Computed values

crystal; symmetry; functional; remark; energy of formation [eV per atom]
monoclinic TiNbSe4; #12; DFT-LDA; doubtful: it includes the strain energy of another functional's geometry; -0.81
cubic TaMo2; #227; GGA-PBEsol; -; 0.05
tetragonal CaAuCuGe2; #119; GGA-PBEsol; -; -0.44
tetragonal Fr5HF4; #87; r2SCAN+D4+SOC; -; -2.29
LaNdNi4Ge2Sb2; Imma; SevenNet-l3i5 (machine-learned potential); -; -0.73
cubic Mg4Hf4Cu3AgZn4; #215; r²SCAN; -; -0.15
orthorhombic Mn2Fe4CoNi5; #25; HSE; doubtful: it includes the strain energy of another functional's geometry; 0.02
ZrMo2O8; P-3m1; rev-vdW-DF2; -; -2.53